1. hexagonal indium mononitride, In-site As (As$_{In}$), 1 in 24: SevenNet-l3i5 (machine-learned potential) energy of substitution 0.98 eV
2. dicobalt boride (Co$_2$B) (I4/mcm, tetragonal), Co-site Sb (Sb$_{Co}$), 1 in 16: r2SCAN+rVV10 energy of substitution 2.96 eV
3. MgSn$_4$Se$_5$ (C2/m, monoclinic), Sn-site Ga (Ga$_{Sn}$) (site 2 of 2), 1 in 12: DFT (r2SCAN) (remark: doubtful: a reported test of magnetic order or of stability may not show what is said of it) energy of substitution 0.24 eV
4. Ca$_5$Ir$_3$O$_{12}$ (P-62m, hexagonal), Ca-site Li (Li$_{Ca}$) (6-fold site), 1 in 10: TM (remark: doubtful: it includes the strain energy of another functional's geometry) energy of substitution 3.93 eV
5. Nb2AlC MAX phase (P63/mmc), Mo substituting for Al, 1 in 8: SevenNet-l3i5 (machine-learned potential) energy of substitution 1.72 eV
6. ZrAuIn (P6$_3$mc, hexagonal), Zr-site W (W$_{Zr}$), 1 in 12: r2SCAN+SOC (remark: doubtful: it includes the strain energy of another functional's geometry) energy of substitution 3.88 eV
7. aluminium nitride (AlN) (R3m, rhombohedral), N-site C (C$_{N}$) (site 2 of 5), 1 in 35: DFT-LDA (remark: doubtful: it includes the strain energy of another functional's geometry) energy of substitution 6.07 eV
8. InGaPAs (Pmm2, orthorhombic), P-site N (N$_{P}$) (next to 2 Ga and 2 In), 1 in 8: DFT (r2SCAN) energy of substitution 1.39 eV
9. Heusler NbRu$_2$Al, Al-site vanadium, 1 in 8: DFT (r2SCAN) energy of substitution 1.84 eV
10. NiAs-type SnCu, Sn-site Sc (Sc$_{Sn}$), 1 in 16: DFT (PBEsol) (remark: doubtful) energy of substitution -0.27 eV
11. Au2Cu2Sn (P4/mbm), Sb substituting for Sn, 1 in 6: optB88-vdW (remark: doubtful: it includes the strain energy of another functional's geometry) energy of substitution 0.33 eV
12. YSc$_5$AlN$_7$ (Cm, monoclinic), N-site O (O$_{N}$) (site 2 of 7), 1 in 14: SevenNet-0 (machine-learned potential) energy of substitution -2.95 eV
13. NiAgCu$_2$In$_8$ (C222, orthorhombic), Cu-site Cd (Cd$_{Cu}$) (next to 8 In and 2 Ni), 1 in 6: MACE-MPA-0 (machine-learned potential) energy of substitution 0.44 eV
14. A15 V$_3$Au, Au-site Mo (Mo$_{Au}$), 1 in 8: r2SCAN+SOC energy of substitution -0.14 eV
15. Cd$_2$Hg$_2$Se$_3$Te (P3m1, trigonal), Se-site As (As$_{Se}$) (next to 1 Cd and 3 Hg), 1 in 12: hybrid DFT (HSE06) energy of substitution 1.66 eV
16. wurtz-stannite Cu$_2$MnSiSe$_4$, Si-site Ga (Ga$_{Si}$), 1 in 4: DFT (r2SCAN) energy of substitution -0.41 eV
17. NiPtBi$_2$O$_8$ (P2/m, monoclinic), Bi-site Sb (Sb$_{Bi}$), 1 in 4: hybrid DFT (HSE06) (remark: doubtful: it includes the strain energy of another functional's geometry) energy of substitution -2.49 eV
18. Ga$_2$S$_2$Te (I4$_1$md, tetragonal), Te-site I (I$_{Te}$), 1 in 6: SevenNet-l3i5 (machine-learned potential) energy of substitution -0.08 eV
19. delafossite AgInO2 (R-3m), Re substituting for In, 1 in 7: DFT (PBEsol) energy of substitution 1.95 eV
20. Sc$_2$IrAg (P4/mmm, tetragonal), Ag-site Pb (Pb$_{Ag}$), 1 in 8: DFT (PBEsol) energy of substitution 0.39 eV
21. rutile (titanium(IV) oxide), Ti-site Lu (Lu$_{Ti}$), 1 in 8: DFT (PBEsol) energy of substitution 1.52 eV
22. Y3InO (P63/mmc), S substituting for O, 1 in 6: DFT (r2SCAN) energy of substitution 2.95 eV
23. V6AlGe (Pm-3), As substituting for Ge, 1 in 4: r2SCAN+rVV10 energy of substitution -0.59 eV
24. AlB2-type ZrB2 (P6/mmm), S substituting for B, 1 in 16: mBEEF energy of substitution 4.30 eV
25. zinc-blende ZnSe (F-43m), Ge substituting for Zn, 1 in 16: PBEsol+D3 (remark: doubtful: it includes the strain energy of another functional's geometry) energy of substitution 1.70 eV
26. pentatitanium trisilicide (Ti$_5$Si$_3$) (P6$_3$/mcm, hexagonal), Ti-site Sb (Sb$_{Ti}$) (15-fold site), 1 in 20: TM (remark: doubtful: it includes the strain energy of another functional's geometry) energy of substitution 2.39 eV
27. Bi$_2$S$_2$Se, Se-site As (As$_{Se}$) in a sheet, 1 in 7: r2SCAN+D4 energy of substitution 1.99 eV
28. D019 MoCo$_3$ (P6$_3$/mmc, hexagonal), Mo-site Ir (Ir$_{Mo}$), 1 in 6: DFT (r2SCAN) energy of substitution 0.12 eV
29. A15 V$_3$Ge (Pm-3n, cubic), Ge-site Be (Be$_{Ge}$), 1 in 8: DFT (r2SCAN) energy of substitution 1.81 eV
30. Cr23C6-type Fe23B6 (Fm-3m), O substituting for B, 1 in 6: DFT (PBEsol) energy of substitution 0.36 eV
31. TaIrZn2 (F-43m), Al substituting for Zn (next to 4 Ir and 4 Zn), 1 in 16: DFT (r2SCAN) energy of substitution -0.58 eV
32. Y$_3$AsTe$_2$ (P-3m1, trigonal), Y-site Sc (Sc$_{Y}$) (next to 3 As and 3 Te), 1 in 12: SevenNet-l3i5 (machine-learned potential) energy of substitution 0.40 eV